Computed values

a-In-Ga-O (cation ratio In:Ga = 1:5), Ga atom (bonded to 4 O; 3.95 Å from the defect) at an O vacancy (charge 0; the missing O was bonded to 1 In and 2 Ga; nearest metals In at 1.8 Å, Ga at 1.8 Å, Ga at 3.0 Å, Ga at 3.1 Å and Ga at 3.5 Å) / r2SCAN (remark: such values missed their lab check; a learned potential made the glass) / ⁷¹Ga quadrupole coupling constant (C_Q) 17.0 MHz / quadrupolar asymmetry parameter ηQ 0.86
a-InGaZnO (In:Ga:Zn = 1:3:2), O atom (bonded to 2 Ga and 1 Zn; 2.12 Å from the defect) at an O vacancy holding one H (charge +1; as H on metal; the missing O was bonded to 2 Ga and 1 Zn; nearest metals Ga at 1.8 Å, Zn at 2.0 Å, Ga at 2.8 Å, Zn at 3.3 Å and Ga at 3.5 Å) / HSE06 on r2SCAN geometries (remark: such values missed their lab check; a learned potential made the glass; includes a lasting rearrangement of the glass) / oxygen-17 quadrupolar coupling C_Q 5.35 MHz
the reaction Mo(CH2CHCH2)Cp(CO)2* → Mo(CH2CHCH2)Cp(CO)* + CO* on Mo(110) precovered with 9.1 CO per nm², 1.75 nm² cell / harmonic transition-state theory on RPBE//rev-vdW-DF2 (remark: may be too fast, as any rise to the separated fragments isn't counted; the reactant is unbound in this method, so this means little) / decadic logarithm of the forward rate coefficient in s⁻¹ at 200 °C -4.8 / decadic logarithm of the forward rate coefficient in s⁻¹ at 300 °C -1.5 / decadic logarithm of the forward rate coefficient in s⁻¹ at 400 °C 0.8
c-indium(III) oxide, Mg(In)–N(O), charge +2, C1 symmetry / HSE06 at r2SCAN's lattice / nitrogen–oxygen bond distance in the defect center 1.245 angstrom / ⟨d(Mg–O)⟩ over 3 O neighbors of the defect Mg 2.017 angstrom